crystal; space group; case; theory; cubic anharmonic force as a percentage of the harmonic force at classical thermal displacements; percentage of the inverse lifetime of heat-carrying phonons due to four-phonon collisions; coherences' conductivity κC as a percentage of total lattice thermal conductivity
hexagonal K2Mn3V2O8(CO3); P6_3/m; calculated at 600 K; r2SCAN+U; 22; 22; 42
MnPtTeO6; P-31c; at 300 K; r2SCAN+U; 12; 5; 2
tetragonal CaSnS2F; P4/nmm; calculated at 600 K; r2SCAN+rVV10; 30; 18; 11
orthorhombic Mg3Nb2O8; Cmce; calculated at 600 K; r2SCAN; 21; 6; 18
tetragonal Y2VO4(AsO4); I-4m2; calculated at 600 K; r2SCAN; 20; 12; 13
hexagonal CrN (chromium nitride); P6_3/mmc; calculated at 300 K; r2SCAN; 12; 5; 0.00
orthorhombic La2HfSe5; Pnma; calculated at 600 K; r2SCAN; 22; 16; 37
orthorhombic PaS2I; Pmmn; calculated at 600 K; r2SCAN+rVV10; 24; 19; 4
tetragonal ZnCr5S8; I-4m2; calculated at 300 K; r2SCAN; 16; 5; 2
SmBi2O4Br; P4/mmm; at 300 K; r2SCAN; 15; 13; 3
Cs2HgSe2; Pbam; at 300 K; r2SCAN+rVV10; 27; 12; 16
orthorhombic Ba2ZnSe3; Pnma; calculated at 600 K; r2SCAN+rVV10; 29; 11; 23